First-principles data

Task: estimate the PBEsol+DMFT result for a BaDy2NiO5(100) slab in Immm, orthorhombic (7.5 Å film) (remark: 4f levels left out).
Answer: calculated band-gap energy 2.94 eV

Task: estimate the DFT-HSE06 result for a neutral Mg-on-Mn antisite defect (MgMn) (site 1 of 2) in MgMn2P2O8F2 in P1, triclinic (30-atom cell).
Answer: average nearest-neighbor outward relaxation at the defect site 0.032 angstrom and largest displacement of a host atom 0.688 angstrom

Task: estimate the DFT-HSE06 result for a substitutional Mo impurity at the As site (MoAs) in famatinite-type Cu3AsSe4 (1 in 4).
Answer: DOS within ~0.4 eV of EF 0.141 states/eV per atom

Task: estimate the PET-OMat-S+D3(BJ) (machine-learned potential) result for a neutral interstitial Li atom (Li_i) in Na2HOBr in P21/m, monoclinic (30-atom cell, from the pure elements).
Answer: formation energy 0.05 eV

Task: estimate the DFT (LDA) result for a Pb4SnSSe4(100) slab in I4/m, tetragonal (14.3 Å film).
Answer: electron affinity (EA) 4.22 eV

Q: What does DFT-PBEsol give for a SnGeSeTe(11-20) slab in R3m, rhombohedral (6.3 Å film)?
A: The calculated band-gap energy is 0.31 eV.

Task: estimate the MACE-MPA-0 (machine-learned potential) result for La2Co3Ir in R-3m, rhombohedral.
Answer: isotropic aggregate VS 1.359 km s⁻¹ and θD from elastic constants 177.8 K

Task: estimate the DFT-r2SCAN result for Ti4CoIr3As4 in P-43m, cubic.
Answer: isotropic aggregate VS 2.837 km s⁻¹ and θD from elastic constants 371.5 K

Task: estimate the DFT-r2SCAN result for a Cs2TeCl4Br2(101) slab in I4/mmm, tetragonal (12.2 Å film).
Answer: electron affinity (EA) 3.48 eV

Task: estimate the DFT-HSE06 result for the (0001) surface of UPt3 in P63/mmc (7.4 Å film) (remark: doubtful: it includes the strain energy of another functional's geometry).
Answer: surface formation energy 1.07 J/m2

Task: estimate the r2SCAN+SOC result for a substitutional Hf impurity at the La site (HfLa) (site 2 of 5) in MgLa12In3 in P4/mmm, tetragonal (4.17% Hf) (remark: doubtful: the cells may differ in a second way, such as a distortion that only some of them made, so their differences needn't come from the stated change).
Answer: DOS within ~0.4 eV of EF 1.154 states/eV per atom

Q: What does SevenNet-0 (machine-learned potential) give for a substitutional Bi impurity at the Te site (BiTe) (site 2 of 7) in Cd2Hg2Zn3Te7 in Cm, monoclinic (1 in 21)?
A: The substitution energy is 0.95 eV.

Task: estimate the DFT-r2SCAN result for a Ba2PtPd(100) slab in P21/m, monoclinic (17.1 Å film).
Answer: surface formation energy 0.65 J/m2

Q: What does r2SCAN+rVV10 give for a substitutional As impurity at the Se site (AsSe) in Mg2ZnSSe2 in Cmc21, orthorhombic (1 in 16)?
A: The net spin magnetic moment per cell is 1 μ_B and the largest local magnetic moment (spin contribution) is 0.369 μ_B.

Q: What does HSE12 give for a BaSrZnAl(11-20) slab in R3m, rhombohedral (4.5 Å film) (remark: doubtful: it includes the strain energy of another functional's geometry)?
A: The surface formation energy is 0.54 J/m2.

Task: estimate the DFT-r2SCAN result for a neutral Cd monovacancy (VCd) (site 1 of 4) in Cd2ZnSSe2 in Pm, monoclinic (48-atom cell).
Answer: average nearest-neighbor outward relaxation at the defect site -0.163 angstrom and largest displacement of a host atom 0.285 angstrom